Computed values

r2SCAN predicts that Sc<sub>4</sub>FeCoSi<sub>4</sub> [Cm] has a formation energy of -0.77 eV/atom.
r2SCAN+rVV10 gives Rb<sub>3</sub>AsSe<sub>4</sub> [I-43m] a formation energy of -0.95 eV/atom.
r2SCAN gives NaAgHgO<sub>2</sub> [I4mm] a formation energy of -0.67 eV/atom.
r2SCAN gives A-type praseodymium(III) oxide a formation energy of -3.58 eV/atom. Experiment gives it a formation enthalpy of -432.5 kcal/mol (hexagonal, 298 K).
HSEsol predicts that CuAl<sub>2</sub>PN<sub>4</sub> [I-42m] has a formation energy of -1.04 eV/atom.
r2SCAN gives WReB [Ima2] a formation energy of -0.27 eV/atom.
r2SCANh predicts that beta-tin tungstate has a formation energy of -1.96 eV/atom. Experiment gives SnWO4 (phase not stated) a formation enthalpy of -1163 kJ/mol, or -2.009 eV/atom (298 K).
PBE+D3 predicts that (S<sub>4</sub>N<sub>4</sub>)(SF<sub>2</sub>)<sub>4</sub> [I-4] has a formation energy of -0.41 eV/atom.
PBE+D3 predicts that bromosilane (SiH<sub>3</sub>Br) [Cmc2<sub>1</sub>] has a formation energy of -0.20 eV/atom.
HSEsol predicts that RbBiS<sub>2</sub> [R-3m] has a formation energy of -0.83 eV/atom.
r2SCAN gives Sm4N [Pm-3m] a formation energy of -0.54 eV/atom.
r2SCAN+U predicts that RbYMnF<sub>6</sub> [F-43m] has a formation energy of -3.61 eV/atom.